With ωB97M-V/SMD//B3LYP-D4, we obtain for the aqueous-phase reaction of NH2O⁻ with SiH2F-SiH3 (Si cluster model) that breaks the Si-Si bond (associative attack at 1 molar etchant, with 3 more water molecules included explicitly) (remark: this method missed its lab check; rough, as its top isn't a saddle) a gas-phase electronic term ΔE‡_gas of the Gibbs energy of activation at 25 °C of 108.3 kJ mol⁻¹, a continuum solvation correction ΔΔG_solv to the free-energy barrier at 25 °C of -28.1 kJ mol⁻¹, a ZPE part of the Gibbs barrier (25 °C) of -6.5 kJ mol⁻¹, a thermal enthalpy correction to ΔG‡ (excluding ZPE) at 25 °C of -2.6 kJ mol⁻¹ and an entropic contribution (−TΔS‡) to the Gibbs free energy of activation at 25 °C of 4.8 kJ mol⁻¹.
Calculations on the aqueous cleavage of the Ge-Si bond of GeH2(SiH3)-SiH3 (a cluster model of SiGe) by F⁻ (1 further explicit water, etchant at 1 mol/L, direct path with no adduct) with ωB97M-V/SMD//B3LYP-D4 (remark: this method missed its lab check; with so few waters the barrier may be far off; ωB97M-V's barriers for Ge and SiGe are far above those from measured etch rates) yield a gas-phase electronic term ΔE‡_gas of the Gibbs energy of activation at 25 °C of -19.3 kJ mol⁻¹, a continuum solvation correction ΔΔG_solv to the free-energy barrier at 25 °C of 123.3 kJ mol⁻¹, a ZPE part of the Gibbs barrier (25 °C) of -9.3 kJ mol⁻¹, a thermal enthalpy correction to ΔG‡ (excluding ZPE) at 25 °C of 1.6 kJ mol⁻¹ and an entropic contribution (−TΔS‡) to the Gibbs free energy of activation at 25 °C of 37.8 kJ mol⁻¹.